DFT results

GeSi5N8 (Pm), +1% biaxial strain in the (010) plane, other dimensions held
functional: DFT (PBEsol)
strain energy per atom: 3.628 meV per atom
mean biaxial stress (tension positive): 5.529 GPa

CoMnTe2S2 (Pm), (001) in-plane biaxial strain of +2.4%
functional: DFT (PBE)
remark: doubtful
magnetic moment: 0.31 μB/atom

Ga3In2N5 (C2), -3% strain applied along the [010] axis
functional: GFN1-xTB (tight binding)
cell volume per atom: 14.3 Å³/atom

α-GeTe (R3m), at 1 GPa
functional: DFT (PBE)
volume strain εV: -2.793 %

tellurium(II) bromide (P42/mnm), under an applied pressure of 4 GPa
functional: r2SCAN+D3(BJ)
volume strain εV: -20.49 %

SnSi3O8 (P-4m2)
functional: HSE06@PBE
calculated minimum direct energy gap: 5.578 eV

zinc tungsten oxide (P2/c), +3% shear, axes [100] and [010]
functional: DFT (PBEsol)
strain energy per atom: 1.004 meV per atom
shear stress: 0.978 GPa

KIn2CSb (P4mm), -1.5% biaxial strain in the (001) plane
functional: MACE-MPA-0 (machine-learned potential)
strain energy per atom: 2.232 meV per atom
mean biaxial stress (tension positive): -0.817 GPa